Compound	Case	Method	Remark	XPS binding-energy shift of Zr 3d from the same atom's defect-free value [eV]
amorphous ZrO2 on amorphous Al2O3	Zr atom (bonded to 6 O at 2.06 to 2.33 Å and 1 Al at 3.19 Å; 2.3 Å from the defect's centre; 0.6 Å into the amorphous ZrO2 from the interface) at an O vacancy (charge 0; 0.9 Å into the amorphous Al2O3 from the interface) in a stack	HSE06 ΔSCF	atoms' shifts narrowly missed their lab check; one small model of the interface; includes a wider rearrangement of the stack	-0.77